Task: estimate the ωB97M-V//ωB97X-D3(BJ) result for the gas-phase abstraction Si(CH3)3(N(CH3)2) + CF3 → Si(CH2)(CH3)2(N(CH3)2) + CHF3.
Answer: Eckart transmission coefficient for the highest-energy transition state at 100 °C 7.7, Eckart transmission coefficient for the highest-energy transition state at 200 °C 3.5, Eckart transmission coefficient for the highest-energy transition state at 300 °C 2.4 and Eckart transmission coefficient for the highest-energy transition state at 400 °C 1.9

Task: estimate the PBEsol on r2SCAN geometries result for one Ge interstitial in phosphorus-doped silica glass with one P per eight Si (q = +2, midgap Fermi level, mean over the most stable site in each supercell) (remark: not checked against measurements; the glass is a bond-switching model).
Answer: solution energy with respect to elemental bulk Ge 2.74 eV and formation energy with μ_Ge set to the energy of an isolated Ge atom -1.41 eV

Q: What does r2SCAN+rVV10 give for a top Mn atom (originally bonded to 5 Cl) carrying 2 OH (the surface has 2 Cl fewer) on MnCl₂(101̄4) surface (surface unit cell of 1.58 nm²)?
A: The Bader charge of the Mn atom is 1.46 e, the total Bader charge of the ligands is -1.46 e, the displacement of the Mn atom toward the vacuum is -0.26 Å, the bond length from the Mn atom to its nearest bonded surface atom is 2.41 Å and the number of bonds anchoring the manganese atom to the surface that remain is 3.

Q: What does ωB97M-V//r2SCAN+rVV10 with a CCSD(T) cluster correction give for the reaction P(SiH3)3(g) + Cl* → P(SiH3)2* + SiH3Cl(g) (exchange with a surface group; the two bonds swap partners) at a surface Ge atom on Ge(001) surface with a 2×1 surface unit cell and Cl termination (surface cell area 2.56 nm²) (remark: not checked against measurements)?
A: The E_a from the adsorbed state is 0.55 eV, the E_TS − E(separated reactants) is 0.07 eV and the E_a,rev (from adsorbed products) is 0.88 eV.

Q: What does DFT-r2SCAN give for the hydrogen–hafnium complex (Hᵢ–Hf_Y) in C-type Y₂O₃ (charge 0, on the Y site with 6 O at 2.28 Å, atom: Y with 6 O at 2.23 to 2.43 Å and 1 H at 2.28 Å, 2.3 Å from the defect)?
A: The Y Bader charge q (ground state) is 2.20 e and the Y Bader charge variation ΔQ with respect to the perfect lattice is 0.00 e.

Task: estimate the harmonic transition-state theory on r2SCAN+rVV10//rev-vdW-DF2 result for the reaction Ir(CH2CHCHCH2)(Cp)* + O* → Ir(cyclo[CCHCHCHCH])(CH2CHCHCH2)* + OH* on Ir(111) precovered with 7.4 O per nm² (1.61 nm² surface supercell) (remark: the same calculation in rev-vdW-DF2 missed its lab check on clean surfaces' barriers; may be too fast, as any rise to the separated fragments isn't counted).
Answer: log10(k_f/s⁻¹) at 200 °C, per site at unit coverages 5.1, log10(k_f/s⁻¹) at 300 °C, per site at unit coverages 6.5 and log10(k_f/s⁻¹) at 400 °C, per site at unit coverages 7.6

Task: estimate the detailed balance with unit sticking on RPBE//rev-vdW-DF2 result for ZrBr₄ on Al-terminated ZrAl₃(110) with the ZrAl₃-type (D0₂₃) structure (remark: the same calculation in rev-vdW-DF2 missed its lab check on binding energies).
Answer: log₁₀ of the desorption rate coefficient in s⁻¹ at 200 °C 6.3, log₁₀ of the desorption rate coefficient in s⁻¹ at 300 °C 8.2 and log₁₀ of the desorption rate coefficient in s⁻¹ at 400 °C 9.5

Task: estimate the r2SCAN on HSE06 geometries result for As on Ga's site next to a vacancy of Ga in zinc-blende GaAs (F-43m) (charge -2, spin 1/2, about Cs symmetry, nucleus: As with 3 Ga at 2.43 to 2.44 Å, 7.84 Å from the atom with the most spin) (remark: the isotropic part lacks core polarization; in a test radical the isotropic part was over 25% off the all-electron value).
Answer: ⁷⁵As isotropic hyperfine coupling constant a_iso 97.7 MHz and ⁷⁵As anisotropic hyperfine constant b (A∥ = a + 2b) 5.13 MHz